First-principles data

•C≡Si3 center with O added close to the SiO2/4H-SiC{0001} interface, 0.9 Å into the 4H-SiC from interface 2, the C face, (000-1), of 4H-SiC against SiO2 | r2SCAN (remark: one site in one model; the site was built around H, so may be tight; a lower structure may be missing; not checked against measurements) | binding energy E_b referenced to an isolated O atom, positive for a bound state, with the defect charge unchanged at 0 3.97 eV | O binding energy E_B w.r.t. the free atom in the p-type limit (E_F at the VBM of 4H-SiC, positive means bound) 4.21 eV | energy cost of removing the bound O as a free atom with E_F at mid-gap of 4H-SiC 3.97 eV
m-hafnium dioxide, Al-Li pair (Al_Hf–Li_i), charge +1, spin 1/2, about C1 symmetry, nucleus: Hf with 7 O at 2.06 to 2.21 Å, 3.19 Å from the atom with the most spin | r2SCAN on HSE06 geometries | spin-up minus spin-down electron count in the atom's Voronoi cell -0.005 electrons
β-silicon nitride, Si-H pair (Si_N–H_i), on the N site with 3 Si neighbours at a mean 1.74 Å, net spin 0 μB at charge 0 and 1 μB at charge -1 | r2SCAN (remark: one charge is never the lowest (negative U); this method missed its lab check) | charge-state transition level (0/-1) referenced to the VBM 4.26 eV | charge-state transition level (0/-1) under the CBM 0.73 eV
reaction Ir(C2H4)2(acac)* → Ir(C2H4)2* + acac* on Ir(211) precovered with 6.6 CH3 per nm², 1.82 nm² cell, acac: acetylacetonate | harmonic transition-state theory on rev-vdW-DF2 (remark: this method missed its lab check on clean surfaces' barriers; the barrier may be far too high, as the path may not begin at the reactant's lowest pose; DFT didn't follow the whole path; may be too fast, as any rise to the separated fragments isn't counted) | log10 of the rate constant of the forward reaction in s⁻¹ at 200 °C 2.2 | log10 of the rate constant of the forward reaction in s⁻¹ at 300 °C 3.6 | log10 of the rate constant of the forward reaction in s⁻¹ at 400 °C 4.6
amorphous In-Ga-O with In:Ga = 1:2, O atom (bonded to 2 In and 1 Ga; 3.95 Å from the defect) at interstitial H (charge +1; as a hydroxyl; nearest metals Ga at 2.5 Å, Ga at 2.7 Å, Ga at 2.7 Å, In at 2.7 Å and Ga at 3.3 Å) | HSE06 on r2SCAN geometries (remark: such values missed their lab check; a learned potential made the glass) | ¹⁷O NMR quadrupolar coupling parameter C_Q 5.71 MHz
clean Co(0001) surface, O atom (bonded to C, and to 2 Co of the surface) of intact adsorbed EtCOOH, coverage 1.19 per nm² | r2SCAN ΔSCF on r2SCAN+rVV10 geometries (remark: its lab check passed, but had no case like this) | O 1s core-level binding energy relative to E_F (calibrated against one experimental peak) 532.63 eV
rock-salt CaO with 1 Be for Ca in 16 formula units, stress-free, space group R3m, pseudocubic axes a ≤ b ≤ c | PBEsol (remark: the same calculation in r2SCAN+rVV10 missed its lab check) | soft-mode frequency (E ∥ a) 261 1/cm | b-axis soft-mode frequency 261 1/cm | soft-mode frequency (E ∥ c) 261 1/cm | fraction of the a-axis ionic permittivity due to the soft mode 0.19 | ratio of the soft-mode dielectric strength to the ionic permittivity along b 0.19 | soft-mode share of the c-axis lattice permittivity 0.19
Ni at the Ir(111)/α-Al2O3(0001) coincidence interface with Al-terminated α-Al2O3, one solute atom per 0.77 nm², matched at 3:1 surface cells, rotated by 30°, Al2O3 strained by -1.1% and -1.1% | r2SCAN (remark: this method missed its lab check; an idealized interface, with no sites tried inside the Al2O3; the cell's two interfaces act on each other across the thin layer) | effect of solute on work of separation, per solute atom, Rice-Wang (positive = cohesion-enhancing, negative = embrittling), Ir-side fracture surface carrying the solute 0.06 eV | change in work of separation per unit area (solute on the Ir fracture surface) 0.01 J/m^2